Computed values

NbZr2O6 (space group P-3m1) was studied in rSCAN, where its computed band gap equals 0.0 eV.